Compound, Space group, Functional, Result, lab value
potassium bismuth thorium sulfide KBiThS4, #26, r²SCAN+rVV10, ρ 5.29 g/cc; cohesive energy Ec 4.66 eV atom⁻¹, -
lithium chromium selenide LiCrSe2, #62, r²SCAN, ρ 4.97 g/cc; cohesive energy Ec 3.61 eV atom⁻¹, -
Ba-Zn compound BaZn2, #74, r²SCAN, ρ 5.76 g/cc; energy relative to the most stable decomposition products 26 meV per atom; cohesive energy Ec 1.86 eV atom⁻¹; electronic DOS g(EF) 0.54 per eV per atom, -
RhOCl2, #132, r²SCAN+rVV10, ρ 4.16 g/cc; energy relative to the most stable decomposition products 213 meV per atom; cohesive energy Ec 3.49 eV atom⁻¹; electronic DOS g(EF) 0.25 per eV per atom, -
InVO4, I-4, r²SCAN, ρ 2.79 g/cc; energy relative to the most stable decomposition products 168 meV per atom; cohesive energy Ec 5.19 eV atom⁻¹, InVO4 (phase not stated): density 4.61 g/cm³ (crystalline phase)
rock-salt TaC, Fm-3m, r²SCAN, ρ 14.43 g/cc; energy relative to the most stable decomposition products -30 meV per atom; cohesive energy Ec 8.47 eV atom⁻¹; electronic DOS g(EF) 0.30 per eV per atom, "density 14.5 g/cm³ (fcc), cohesive energy 391 kcal/mol, or 8.48 eV per atom"
TiRu2Zn, Fm-3m, GGA-PBEsol, ρ 9.60 g/cc; electronic DOS g(EF) 1.49 per eV per atom, -
sodium tin oxide Na2SnO3, #12, r²SCAN+rVV10, ρ 4.97 g/cc; energy relative to the most stable decomposition products -118 meV per atom; cohesive energy Ec 4.36 eV atom⁻¹, -